Ca3Sn (P63/mmc)
functional: r²SCAN-L
theoretical energy band gap: 0.00 eV